Formula  Symmetry  Method  Result
RbNdW2O8  C2/c  DFT-r2SCAN  modulus of elasticity in shear 46 GPa; Young's modulus 118 GPa
Bi₂Sn₂Te₅  P3̄m1, No. 164  DFT-HSE06  calculated Eg 0.62 eV